DFT results

At the HSE06 level, AgGeBi (P3m1) (on the lattice of AuGeBi) (remark: without LO-TO splitting) shows a maximum zone-center phonon frequency (no LO-TO splitting) of 129 cm⁻¹.